{"compound": "silanol-terminated SiO₂ (α-cristobalite, (101) face) with 4.9 single ≡Si–OH sites per nm²", "system": "Si atom (in C2H7NSi; bonded to H and N, and to O of the surface) of the adsorbed product of the step O-SiH(NMe2)2* + H → O-SiH(NMe2)* + HNMe2 (earlier: SiH(NMe2)3 binds at O-H and loses NMe2 as HNMe2), coverage 0.61 per nm²", "method": "PBEsol ΔSCF on r2SCAN+rVV10 geometries", "remark": "not checked against measurements; the product may have lower forms", "core-level Si 2p3/2 binding-energy shift (relative to Si bonded to H and 3 N in gaseous SiH(NMe2)3) [eV]": 1.52}
{"compound": "(0001) face of ruthenium with 25% of its hcp hollows filled by oxygen in a 2×2 superstructure", "system": "Si atom (bonded to F and 3 C) of intact adsorbed SiMe3F, coverage 0.99 per nm²", "method": "RPBE ΔSCF on r2SCAN+rVV10 geometries", "remark": "not checked against measurements; the hole is probably overscreened in this small cell", "core-level Si 2p3/2 binding-energy shift (relative to Si bonded to F and 3 C in gaseous SiMe3F, after adding the adsorbate-free surface's work function) [eV]": -0.32}